Simulation summary

| crystal | symmetry | case | functional | remark | result |
|---|---|---|---|---|---|
| gas-phase dissociative electron attachment e⁻ + CuCp(CNMe) → CuCp⁻ + CNMe | - | CNMe: methyl isocyanide | PBE0-D3(BJ)//ωB97X-D3(BJ) | not checked against measurements; a structure keeps a stray imaginary mode | thermochemical threshold energy at 0 K 1.39 eV |
| melt-quenched amorphous InGaZnO4 (quench rate 3 K/ps) | - | O atom (bonded to 2 In, 1 Ga and 1 Zn at 1.89 to 2.25 Å), quenched structure 8, no defects | HSE06 on r²SCAN geometries | such values missed their lab check; a learned potential made the glass | quadrupole coupling C_Q of ¹⁷O 1.76 MHz |
| organosilicate glass (SiCOH) with CH2 as a quarter of its bridges (modelled as Si32C16O48H32) | - | reaction Si-O + H2O → Si-OH + H-O of one molecule with one Si-O bond, lowest found in a search over such bonds | r²SCAN+rVV10 | barely checked against measurements; the glass is a bond-switching model; probably about 0.2 eV too low, to judge by coupled cluster on molecules | transition-state energy (relative to the free gas and the empty glass) 0.74 eV |
| non-crystalline In-Zn oxide of metal composition In:Zn = 1:1 | - | O atom (bonded to 4 Zn; 3.03 Å from the defect) at an O vacancy (charge +2; the missing O was bonded to 2 In and 2 Zn; nearest metals Zn at 2.1 Å, In at 2.3 Å, In at 2.5 Å, Zn at 3.0 Å and Zn at 3.1 Å) | r2SCAN meta-GGA | such values missed their lab check; a learned potential made the glass | quadrupole coupling C_Q of ¹⁷O 3.19 MHz; field-gradient asymmetry η 0.12 |
| aqueous cleavage of the Si-O bond of Si(OSiH3)2(CH3)-OSiH3 (a cluster model of a low-k organosilicate) by HF with acetic acid | - | associative reaction path, 1 M etchant as a preformed complex, 3 added explicit waters | PBE0-D3(BJ)/SMD//B3LYP-D4 | this method missed its lab check | Gibbs energy of the reactant complex relative to the separated reactants (25 °C) 30.5 kJ/mol; Gibbs energy of the first transition state relative to the separated reactants (Si-F forms and 2 H transfers, 25 °C) 76.7 kJ/mol; Gibbs energy of the first intermediate relative to the separated reactants (adduct, 25 °C) 69.6 kJ/mol; Gibbs energy of the second transition state relative to the separated reactants (H transfer, 25 °C) 68.5 kJ/mol; Gibbs energy of the second intermediate relative to the separated reactants (adduct, 25 °C) 58.8 kJ/mol; Gibbs energy of the product complex relative to the separated reactants (25 °C) 25.1 kJ/mol |
| amorphous In-Ga-Zn-O (In:Ga:Zn = 10:1:1) | - | In atom (bonded to 6 O at 2.11 to 2.62 Å), quenched structure 3, no defects | HSE06 on r²SCAN geometries | such values missed their lab check, which had only other elements; a learned potential made the glass; the sign means little, as η is near 1 | quadrupole coupling C_Q of ¹¹⁵In -127 MHz |
| pseudomorphic Ru bilayer on the Pt(111) surface | - | - | r²SCAN+rVV10 | the added element's arrangement is assumed | work function 4.74 eV |
| [SiF6]²⁻(aq) | - | singlet with an octahedral ligand arrangement | B3LYP-D4/C-PCM with 12 explicit outer waters | - | mean bond length from Si to F 1.709 Å; number of hydrogen bonds donated to the outer waters 0.00; number of hydrogen bonds accepted from the outer waters 6 |
| amorphous indium gallium zinc oxide (In:Ga:Zn = 3:2:1 in atomic ratio) with interstitial oxygen | - | at a site where it rests at charge 0 as a peroxide ion, with O bonded to In at 2.35 Å, In at 2.38 Å, In at 2.44 Å, and O bonded to In at 2.13 Å, In at 2.17 Å, In at 2.43 Å, Fermi level at the conduction band minimum, against ½O2 | HSE06 (relaxed in HSE06) | a learned potential made the glass; not checked against measurements, and a related check on crystals missed; one site in one model | formation energy (charge 0) 1.21 eV; formation energy (charge -1) 0.15 eV; formation energy (charge -2) -0.99 eV |
| the gas-phase reaction MoOCl4 + Si(NH2)(OSiH3)3 → Mo(OSi(OSiH3)3)(NH2)Cl4 | - | second reactant: a molecular model of an amino group on oxide; surface modeled: silicon oxynitride | ωB97M-V//ωB97X-D3(BJ) (ωB97X-V for some structures) | - | Eckart tunneling factor at the highest transition state (100 °C) 1; Eckart tunneling factor at the highest transition state (200 °C) 1; Eckart tunneling factor at the highest transition state (300 °C) 1; Eckart tunneling factor at the highest transition state (400 °C) 1 |
| aqueous cleavage of the Si-O bond of Si(CH3)3-OSi(OH)3 (a cluster model of a silylated oxide or low-k film) by HF with HCl | - | 3 additional explicit water molecules, 1 M preassociated etchant, direct pathway without adduct formation | r²SCAN-D4/SMD//B3LYP-D4 | this method missed its lab check | Gibbs energy of the reactant complex relative to the separated reactants (25 °C) 9.1 kJ/mol; Gibbs energy of the transition state relative to the separated reactants (Si-F forms, Si-O breaks and 2 H transfers, 25 °C) 94.9 kJ/mol; Gibbs energy of the product complex relative to the separated reactants (25 °C) 7.5 kJ/mol |
| one Zn atom on free-standing monolayer 1H-MoS2 with O in place of one S of the upper face | - | where it lands from above, in a periodic sheet of 81 atoms | HSE06+rVV10 on r²SCAN+rVV10 geometries | - | highest filled level relative to the vacuum (on the atom's side) -5.72 eV; lowest empty level relative to the vacuum (on the atom's side) -4.36 eV |
| polar orthorhombic (Pca21) HfO2 with Sr on 6.25% of the cation sites and compensating vacancies on 3.12% of the O sites | - | stress-free, one quasi-random Hf30Sr2O62 cell, single domain, axis 1 the long one and 3 along the polarization as counted from fluorite | HSE06 hybrid DFT | not checked against measurements | piezoelectric constant d33 -1.6 pm/V; piezoelectric constant d31 -3.2 pm/V; piezoelectric constant d32 -2.8 pm/V; piezoelectric constant d15 -5.8 pm/V; piezoelectric constant d24 4.0 pm/V; piezoelectric constant d33,f of a clamped film (along c) -3.34 pm/V |
| clean GaN(000-1) surface with gallium adatoms in a (2×2) arrangement | - | reaction SiH4(g) → SiH3* + H* (dissociative adsorption; SiH3 goes to the Ga adatom and H to the N rest atom) at an adatom and the nearest rest atom (bare Ga and bare N), 1.05 nm² supercell | r²SCAN+rVV10 | - | Si-Ga distance at the transition state (a bond that the reaction forms) 2.86 Å; H-N distance at the transition state (a bond that the reaction forms) 1.58 Å; Si-H distance at the transition state (a bond that the reaction breaks) 1.67 Å; lower bound on the transition state's imaginary frequency 752 cm-1 |
| saturated AlN(10-10) with one Al–NH2 bond per topmost Al and one N–H bond per topmost N | - | band of the rock of CH3 bonded to N (mixed with the antisymmetric N-C stretch of CH3 bonded to N; the 2nd highest in wavenumber of 3 such; 10 modes per cell) at the reacting site after the step N-H* + Hf(NMe2)4 → N-Hf(NMe2)3* + HNMe2, 0.9 nm² surface cell | r²SCAN+rVV10 | noisy force constants; the product may have lower forms | harmonic wavenumber of the band's lowest mode 1070 cm-1; harmonic wavenumber of the band's highest mode 1159 cm-1; harmonic wavenumber (as seen by a field normal to the surface) 1121 cm-1; harmonic wavenumber (as seen by a field parallel to the surface) 1127 cm-1 |
| Σ43 (761)[-111] symmetric tilt grain boundary in fcc Rh | - | - | r2SCAN meta-GGA | a lower structure may exist; may depend on the cell's size | radius of the largest interstitial hole, to the nearest nucleus 2.06 Å |
| hydroxylated monoclinic HfO2(001), with 7.6 bridging OH per nm² | - | band of the symmetric Si-C stretch of CH3 bonded to Si (one mode per cell) at the reacting site after the step O-H* + SiMe3(NMe2) → O-SiMe3* + HNMe2, 1.1 nm² cell | rev-vdW-DF2 | such values missed their lab check in r2SCAN+rVV10; the product may have lower forms | harmonic wavenumber 603 cm-1 |
| WCl5* dissociation to WCl4* + Cl* over Si-precovered, Si-terminated tetragonal WSi2(112) (14.5 adatoms/nm²) | - | supercell area of 1.24 nm² | harmonic transition-state theory on RPBE//rev-vdW-DF2 | the surface itself rearranges; an adsorbed state may be short-lived; the search may have missed a lower arrangement of the layer | log10 of the backward rate constant in s⁻¹ (300 °C, per site at unit coverages) 2.4 |
| rutile polymorph of TiO2 | - | (101) film at +2% biaxial strain, space group P1, the ideal rutile cell's axes | DFT (PBEsol) | the same calculation in PBEsol on the r2SCAN+rVV10 structure missed its lab check | optical permittivity along a 6.79; optical permittivity along b 6.84; optical permittivity along c 8.59 |
| tetragonal (P42/nmc) HfO2 with Y on 12.5% of the cation sites and Ta on 12.5% of the cation sites | - | stress-free, one quasi-random Hf24Y4Ta4O64 cell | r²SCAN+rVV10 | - | effective coordination number of Y 7.8; mean bond length of Y 2.313 Å; effective coordination number of Hf 6.8; mean bond length of Hf 2.141 Å; effective coordination number of Ta 5.0; mean bond length of Ta 1.956 Å |
| non-crystalline In-Ga oxide of metal composition In:Ga = 1:1 | - | O atom (bonded to 3 In and 1 Ga; to 2 In and 1 Ga without the defect; 2.48 Å from the defect) at an O vacancy (charge +2; the missing O was bonded to 2 In and 1 Ga; nearest metals In at 2.1 Å, Ga at 2.5 Å, In at 2.6 Å, In at 3.2 Å and In at 3.3 Å) | r2SCAN meta-GGA | such values missed their lab check; a learned potential made the glass; includes a lasting rearrangement of the glass | quadrupole coupling C_Q of ¹⁷O 3.62 MHz; field-gradient asymmetry η 0.32 |
| OH-covered bixbyite-type In2O3(111) with 3.4 nm⁻² bridge-bonded OH, after one-for-one Br-for-OH exchange of 2.3 OH nm⁻² | - | reaction OH(surface) + 1/2 Br2(g) → Br(surface) + 1/2 O2(g) + 1/2 H2(g), 1.78 nm² supercell | r²SCAN+rVV10 | not checked against measurements | mean reaction energy (from zero up to this coverage) 0.86 eV |
| C interstitial at SiO2/4H-SiC interfaces on the two polar faces | - | 0.7 Å into the 4H-SiC from interface 2, the C face, (000-1), of 4H-SiC against SiO2, bonded to 1 C + 3 Si at charge +2, bonded to 1 C + 1 H + 2 Si at charge -2 | HSE06 hybrid DFT | one site in one model; this method missed its lab check | isotropic C-13 hyperfine coupling of the atom with the most spin (charge state +1) 99.6 MHz |
| H3O⁺-promoted hydrolysis of the Si–N bond of the Si3N4 model cluster Si(NH2)2(OH)-NHSiH3 in water | - | extra explicit waters: 3, etchant: 1 M, mechanism: associative | B3LYP-D4/C-PCM | this method missed its lab check; probably overstates the barrier, as another protonated group would leave first; ωB97M-V's Si-N barriers are far below those from measured etch rates | Gibbs energy rise at 25 °C (between the two points that set ωB97M-V's barrier) 64.2 kJ/mol |
| adsorbed CH3C(CH)CH3 on W(110) | - | - | r²SCAN+rVV10//rev-vdW-DF2 | the same calculation in rev-vdW-DF2 missed its lab check | formation energy (against CH4(g) and H2(g)) 1.98 eV |
| H3PO4-promoted Si–N hydrolysis of the silicon nitride model cluster Si(NH2)2F-N(SiH3)2 in water | - | extra explicit waters: 3, etchant: 1 M, mechanism: associative | ωB97M-V/SMD//B3LYP-D4 | this method missed its lab check; ωB97M-V's Si-N barriers are far below those from measured etch rates | gas-phase electronic part of the Gibbs energy barrier at 25 °C -80.1 kJ/mol; continuum solvation part of the Gibbs energy barrier at 25 °C 35.9 kJ/mol; zero-point part of the Gibbs energy barrier at 25 °C 13.7 kJ/mol; thermal enthalpy part of the Gibbs energy barrier at 25 °C -0.3 kJ/mol; entropic (-TΔS) part of the Gibbs energy barrier at 25 °C 56.9 kJ/mol |
| bare Mo(110) versus amorphous SiO2 with 4.1 OH per nm² | - | initial uptake of MoCl5 after the inhibitor butanoic acid (100 Pa; a full layer wherever it stays), precursor at 10 Pa | transition-state theory on r²SCAN+rVV10 (no better than guessing on published processes) | this method missed its lab check on sticking probabilities; first steps on ideal surfaces, not a film's selectivity; one patch of a glass that a learned potential made; the limits are for a further step that takes 1 s or no time; the slab has a lower form; this approach missed its lab check on selectivity; uptake on SiO2 is rough | lower limit of log10 of the uptake rate on Mo(110) over that on SiO2 (250 °C) 10.4; upper limit of log10 of the uptake rate on Mo(110) over that on SiO2 (250 °C) 19.9 |
| alpha-quartz SiO2 | P3221 | interstitial Si, charge +3, spin 1/2, about C1 symmetry, nucleus: Si with 4 O at 1.58 to 1.79 Å, part of the defect, 3.64 Å from the atom with the most spin | PBEsol on HSE06 geometries | this charge is never the stable one | net spin on the atom (in its Voronoi cell) 0.007 electrons |
| Ir(001)/P4mm-BaTiO3(001)/Ir(001) junction in short circuit | - | 16 cation planes thick, ending in TiO2 below and BaO above, fcc Ir strained to fit the film, abrupt single-domain model, polarized toward the top interface | PBEsol on r²SCAN+rVV10 geometries | not checked against measurements | out-of-plane electric field in the film (negative if it opposes the polarization) 1.5 MV/cm |
| elementary step RuHCl(CO)3* + H* → RuCl(CO)3* + H2* on Ru(0001) | - | - | harmonic transition-state theory on optB88-vdW//rev-vdW-DF2 | the same calculation in rev-vdW-DF2 missed its lab check on barriers; a ligand is bound by another atom than usual; only an estimate, as no saddle converged | log10 of the forward rate constant in s⁻¹ (200 °C, per site at unit coverages) 5.9; log10 of the forward rate constant in s⁻¹ (300 °C, per site at unit coverages) 7.6; log10 of the forward rate constant in s⁻¹ (400 °C, per site at unit coverages) 8.8 |
| gas-phase reaction SnCl4(NH3) → SnCl4 + NH3 | - | - | CCSD(T)//PBE0-D3(BJ) | not checked against measurements | bond dissociation enthalpy at 298 K 57.2 kJ/mol |
| individual Mo atom on the (100) surface of Au | - | - | transition-state theory on PBEsol with r²SCAN+rVV10's prefactor | the same calculation in r2SCAN+rVV10 missed its lab check on barriers; the adatom is metastable, as it's lower once it enters or rearranges the surface; functionals disagree on its spin; the prefactor is assumed, and may be tenfold off | rate per path of exchange with a surface atom (25 °C) 2.5e+10 s⁻¹; rate per path of exchange with a surface atom (100 °C) 6.7e+10 s⁻¹ |